1. bare Pt(111), surface Pt atom (bonded to 9 Pt, and to F of the adsorbate; 0.1 Å above the adsorbate-free surface's top heavy atom; one of 2 alike) beside reacted XeF2 (split into Xe (on Pt) and 2 × F (on Pt)), coverage 0.94 per nm²: RPBE ΔSCF on r2SCAN+rVV10 geometries (remark: its lab check passed, but had no case like this; other products may be lower) E_B(Pt 4f7/2) (E_F = 0, calibrated to one experimental line) 71.41 eV, Pt 4f7/2 binding energy shift relative to the substrate peak 0.35 eV